DFT results

Calculations on CuUBa₂O₆ (100) (space group I4/m, no. 87) (slab thickness = 8.5 Å) with DFT-PBEsol yield a surface energy σ of 0.94 J/m2.